Computed values

Task: estimate the r2SCAN result for MgPtGe [F-43m].
Answer: magnetic moment per atom 0.00 μB/atom

Task: estimate the r²SCAN+rVV10 result for Mg2Zn2TeSe3 [Amm2].
Answer: phonon-renormalised electron mass (Fröhlich polaron) 0.193 m0, Fröhlich polaron coupling constant α_e of conduction-band electrons 0.52, large electron polaron binding energy 17.4 meV, hole Fröhlich coupling constant α 1.01, large hole polaron binding energy 33.8 meV and mode-averaged longitudinal polar-optical phonon energy 33 meV

As measured, TiS2 (P-3m1) has an electronic permittivity of 13.7 (in the basal plane, infrared reflectivity).
Task: estimate the an independent-particle absorption spectrum (r²SCAN+D4, shifted to HSE06's gap) result for TiS2 [R-3m].
Answer: IPA optical dielectric constant 12.27, spread in the absorption edge across light polarizations 0.44 eV, absorption coefficient at 1550 nm 0.00 per μm and theoretical absorption onset offset E_onset − E_g 0.48 eV

Q: What does r²SCAN+rVV10 give for BaBr2F [Cmce]?
A: The mass density is 4.78 g/cm^3, the energy relative to competing phases is 29 meV atom⁻¹ and the cohesive energy E_c is 4.10 eV atom⁻¹.

Q: What does r2SCAN give for LiMoAlSi [F-43m]?
A: The theoretical band gap is 0.00 eV.

Q: What does r2SCAN give for Ba4SnTe5 [Imm2]?
A: The average volume per atom is 42.5 A^3/atom.

Task: estimate the r2SCAN result for SrVO2(PO4) [P21/c].
Answer: ΔE_f -2.82 eV atom⁻¹

Task: estimate the r²SCAN+rVV10 result for NaCdF3 [R3c].
Answer: mass density 4.58 g/cm^3, energy relative to competing phases 33 meV atom⁻¹ and cohesive energy E_c 3.70 eV atom⁻¹

Task: estimate the G0W0@r²SCAN (with r²SCAN's spin-orbit coupling added) result for demicheleite-(Br) (BiSBr).
Answer: theoretical E_g^dir (G0W0+SOC) 2.30 eV and theoretical G₀W₀+SOC gap difference E_g(direct) − E_g(fundamental) 0.05 eV

Q: What does phonons alone in r²SCAN, at 300 K give for NaZr2CO2 [P-3m1]?
A: The electron mean free path λ at 300 K (r2SCAN) is 6.7 nm.

Task: estimate the r2SCAN result for B2P2O7F2 [P1].
Answer: average volume per atom 11.6 A^3/atom

Q: What does r2SCAN give for PbV2O6 [P-31m]?
A: The vertical energy spacing from the valence band edge to the next band below is 1.92 eV, the smallest vertical gap to the next band up among states near the conduction band edge is 0.48 eV, the smallest energy separation to the next band among states near the valence band maximum is 1.81 eV and the n-type N_v*K* is 7.2.